{"formula": "Cs5YV2O8Te", "sg": "P63/mmc", "xc": "DFT (r2SCAN)", "atomic volume [Å³ per atom]": 29.3}